VMo2Se2S4 [P3m1] | r²SCAN+rVV10 | ΔE<sub>f</sub> -0.92 eV/atom
monoclinic CuSi<sub>4</sub>Ti<sub>4</sub> [C2/m] | r2SCAN | average Bader charge of Ti 1.29 e | average Bader charge of Cu -0.63 e | average Bader charge of Si -1.13 e
hexagonal MnOS<sub>6</sub>Y<sub>4</sub> [P6<sub>3</sub>mc] | r2SCAN | bandgap pressure coefficient α<sub>P</sub> -41.4 meV/GPa | theoretical band gap volume deformation potential 3.47 eV | theoretical direct-gap volume deformation potential a<sub>V</sub> 2.86 eV | slope of ln(magnetic moment) vs. ln(volume) 0.14 | modulus of hydrostatic compression 83.9 GPa
orthorhombic GaScSr<sub>2</sub>Te<sub>5</sub> [Cmc2<sub>1</sub>] | r²SCAN+rVV10 | zz component of the Sc electric-field-gradient tensor in its principal axis system 0.60 ×10²¹ V/m² | asymmetry parameter of the electric field gradient at Sc 0.94 | absolute value of the nuclear quadrupole coupling constant of scandium 3.19 MHz | highest pure quadrupole resonance frequency of scandium 0.618 MHz | zz component of the Ga electric-field-gradient tensor in its principal axis system -3.85 ×10²¹ V/m² | asymmetry parameter of the electric field gradient at Ga 0.72
Sc7Bi [Fm-3m] | r2SCAN | volume 24.6 A^3/atom
BaMgZn2Ge2 [P-3m1] | r2SCAN | Drude plasma frequency 2.25 eV | Fermi velocity v<sub>F</sub> (rms) 5.25 ×10⁵ m/s | electrical resistivity times electron MFP 54.2 ×10⁻¹⁶ Ω m² | smallest principal plasma frequency 1.73 eV | plasma frequency along the direction where it is highest 2.48 eV | ρ × λ (best axis) 46.3 ×10⁻¹⁶ Ω m²
monoclinic La4SiSbTe2 [P2/m] | r²SCAN+rVV10 | bulk modulus 59 GPa
tetragonal Al<sub>7</sub>CuSr<sub>2</sub> [P-4m2] | r2SCAN | nearest-neighbour spacing d(Al–Al) 2.59 Å | NN Cu–Al separation 2.59 Å | NN Sr–Al separation 3.34 Å
orthorhombic La<sub>5</sub>SSb<sub>4</sub> [Immm] | r²SCAN+rVV10 | perceptual lightness L* 66 | redness (a*) -1 | CIE 1976 b* coordinate -1 | CIELAB chroma C* 2
tetragonal AlPt<sub>3</sub> [P4/mbm] | r2SCAN | average Bader charge of Pt -0.74 e | average Bader charge of Al 2.22 e
orthorhombic PdSe<sub>3</sub>TlU [Cmcm] | r²SCAN+rVV10 | electron effective mass 3.30 mₑ
UHBr2 [R3m] | r²SCAN+rVV10 | theoretical bandgap 1.13 eV
rhombohedral ErI<sub>6</sub>InRb<sub>2</sub> [R-3] | r²SCAN+rVV10 | conduction-band effective mass parallel to the ab plane 0.68 mₑ | electron mass parallel to the c-axis 1.0 mₑ
Fr2NaEuBr6 [Fm-3m] | r²SCAN+rVV10 | average Bader volume of Fr 45.3 Å³ | average Bader volume of Na 8.9 Å³ | average Bader volume of Eu 17.6 Å³ | average Bader volume of Br 41.3 Å³
orthorhombic Al<sub>2</sub>Pd<sub>7</sub>Si<sub>2</sub> [Imm2] | r2SCAN | perceptual lightness L* 78 | redness (a*) 0.00 | CIE 1976 b* coordinate 4 | CIELAB chroma C* 4
orthorhombic Mg<sub>2</sub>MnN<sub>4</sub>V [Pmn2<sub>1</sub>] | r2SCAN | N(E<sub>F</sub>) 0.17 per eV per atom